DFT results

| crystal | space group | case | theory | remark | result |
|---|---|---|---|---|---|
| non-crystalline HfO2 with 6.7 surface OH groups per square nanometer | - | inhibitor layer of pentanenitrile (bound by BuCN + H* → C5H10N*), 1.19 nm² supercell | r2SCAN+rVV10 | this method missed its lab check on layers' densities and losses; one patch of a glass that a learned potential made; this layer may not form | saturation density of molecules, until sites are exhausted or further molecules bind over 0.5 eV more weakly than the first 3.3 molecules per nm² |
| orthorhombic TiSi (titanium monosilicide) | Pnma | (101) facet, outer planes as cut: TiSi/Si/Si/Si at depths of 0.0/0.4/1.2/1.5 Å, axes: 6.5 × 3.6 × 5.0 Å | optB88-vdW//rev-vdW-DF2 | not checked against measurements | electron work function 4.52 eV |
| cyclo[C(CHC)CH(O)CHCCHCH](ads) + O(ads) → cyclo[C(CHC)CH(O)CHCCCH](ads) + OH(ads) on Ru(10-11) | - | - | harmonic transition-state theory on r2SCAN+rVV10//rev-vdW-DF2 | the same calculation in rev-vdW-DF2 missed its lab check on barriers | common logarithm of the rate constant of the forward reaction in s⁻¹ per site, at 200 °C and unit coverages -6.9; common logarithm of the rate constant of the forward reaction in s⁻¹ per site, at 300 °C and unit coverages -3.4; common logarithm of the rate constant of the forward reaction in s⁻¹ per site, at 400 °C and unit coverages -1.0; log10 of the backward rate constant in site⁻¹ s⁻¹ at 300 °C and unit coverages 1.1 |
| melt-quenched amorphous InGaZnO4 (quench rate 270 K/ps) | - | Zn atom (neighbours O at 1.92, 2.07, 2.07, 2.09 and 2.12 Å; nearest metal Zn at 3.02 Å; 4.39 Å from the defect) at interstitial H (charge 0; as H on metal; nearest metals Zn at 1.8 Å, Ga at 2.0 Å, Zn at 2.7 Å, In at 3.1 Å and Ga at 3.1 Å) | HSE06 on r2SCAN geometries | a learned potential made the glass; the structure isn't a minimum in HSE06; the isotropic part lacks core polarization; this form is never the stable one in HSE06 | ⁶⁷Zn isotropic hf coupling -3.1 MHz; smallest-magnitude principal value of the ⁶⁷Zn hyperfine tensor -2.1 MHz; ⁶⁷Zn hyperfine coupling Ayy (intermediate-magnitude principal value) -3.1 MHz; ⁶⁷Zn HFC tensor principal value of greatest magnitude -3.9 MHz |